Task: estimate the r2SCAN+rVV10 result for cubic Mo3Ge (110) on top of trigonal SiO2 (01-11) (remark: this method failed a lab check: work of separation).
Answer: work of interfacial separation 2.23 J m⁻²

Q: What does r²SCAN give for IrNi2S4 [Imma]?
A: The principal component of the electric field gradient at the iridium site is -10.9 ×10²¹ V/m², the η_Q(Ir) is 0.09, the magnitude of C_Q(Ir) is 214 MHz and the highest Ir NQR frequency is 107 MHz.

Task: estimate the r²SCAN result for NiAuBi2 [P-3m1].
Answer: principal component of the electric field gradient at the gold site -18.5 ×10²¹ V/m² and η_Q(Au) 0.00

Task: estimate the r2SCAN+rVV10 result for RhBa2 [P63mc].
Answer: magnetic moment per atom 0.00 μ_B/atom